Computed values

## V5P3 (space group P63/mcm)
HSEsol results
density of states within about 0.4 eV of the Fermi level: 0.572 states/eV per atom

## In3Al2P2As3 (space group Imm2)
HSE06 hybrid DFT results
volume: 25 Å³/atom

## GaAl11Cu2Ti2 (space group C2/m), middle dopant pair
HSE06 hybrid DFT results
remark: doubtful: it includes the strain energy of another functional's geometry
interaction energy of the pair (negative for attraction): 0.064 eV

## Ta4B7P (space group Pmm2), middle pair
DFT (PBEsol) results
density of states within about 0.4 eV of the Fermi level: 0.359 states/eV per atom

## Mo2W2GeSi7 (space group P4mm), neutral Mo vacancy defect (VMo) (next to 10 Si), relative to the pure elements, supercell of 48 atoms
DFT (PBEsol) results
formation energy: 4.1 eV

## Ti4BTe2 (space group I4/m), neutral antisite Ti on the Te sublattice (TiTe), relative to the pure elements, supercell of 28 atoms
PET-OMAD-S (machine-learned potential) results
formation energy: 2.7 eV

## NbMo3Se6Te2 (space group P1), Cl substituting for Se (site 1 of 6), 1 in 12
DFT-LDA results
remark: doubtful: it includes the strain energy of another functional's geometry
substitution energy: 0.0 eV

## PdPtFe2 (space group P4/mmm), (110) surface, 3.8 Å thick
HSE06 hybrid DFT results
remark: doubtful: the run may have ended in a false, metastable or unconverged electronic or spin state
work function: 4.7 eV

## SnPt4S10 (space group P-1), In substituting for Pt (site 2 of 2), 1 in 8
HSE06 hybrid DFT results
calculated widest gap near the Fermi level: 1.290 eV
calculated gap between filled and empty levels: 0.000 eV

## Pt4Zr3Sb4 (space group I-42m)
r2SCAN meta-GGA results
lattice constant a: 6.382 Å
lattice constant c: 12.54 Å

## Zr3GeN2 (space group P63/mmc), neutral N-on-Ge antisite, 36-atom cell, from the pure elements
HSE06 hybrid DFT results
remark: doubtful: it includes the strain energy of another functional's geometry
formation energy: 1.5 eV

## HgCd4S3Se2 (space group Cm), Zn replacing Cd (ZnCd) (next to 4 Se), 1 of 12 replaced
r2SCAN meta-GGA results
substitution energy: -0.2 eV

## Ce4Fe3B6 (space group R-3m), neutral Fe vacancy (6-fold site), 52-atom cell
SOGGA results
density of states within about 0.4 eV of the Fermi level: 1.190 states/eV per atom
spin polarisation near the Fermi level: -2.82 %
net spin moment of the cell: 7.249 μB
largest spin moment on one atom: 2.622 μB

## La3N2S (space group P-3m1), (11-20) surface, 9.5 Å thick
r2SCAN meta-GGA results
work function: 2.0 eV

## Pd3PtSi4 (space group Pm)
r2SCAN meta-GGA results
calculated band gap: 0.0 eV

## TaTiB3 (space group Cmcm)
HSE06 hybrid DFT results
density of states within about 0.2 eV of the Fermi level: 0.128 states/eV per atom